First-principles data

sodium thioarsenite (R3c, no. 161)
functional: GGA-PBE
energy of formation: -0.85 eV/atom

PtK₂ (P6₃/mmc, no. 194)
functional: r²SCAN+rVV10
energy of formation: 0.03 eV/atom

KZr2F9 (P-3m1)
functional: GGA-PBE
energy of formation: -3.61 eV/atom

Ni₃S₈ (R3̄, no. 148)
functional: GGA-PBE
energy of formation: -0.18 eV/atom

VBaSi₂O₇ (I4/m, no. 87)
functional: r²SCAN+U
energy of formation: -3.07 eV/atom

MnBe₂O₃ (Aea2, no. 41)
functional: r²SCAN+U
energy of formation: -2.60 eV/atom

Rb₃Sb₇ (R3̄, no. 148)
functional: r²SCAN+rVV10
energy of formation: -0.30 eV/atom

LiCo2Ge (Fm-3m)
functional: GGA-PBE
energy of formation: -0.21 eV/atom

Hf₂S₃ (C2/m, no. 12)
functional: r²SCAN
energy of formation: -1.76 eV/atom

TiNbS2 (Pmm2), no spin
functional: r²SCAN
energy of formation: -1.37 eV/atom

Li2BaAg (P4/nmm)
functional: r²SCAN
energy of formation: -0.06 eV/atom

HfTiN2Cl2 (P21/m)
functional: r²SCAN+rVV10
energy of formation: -2.02 eV/atom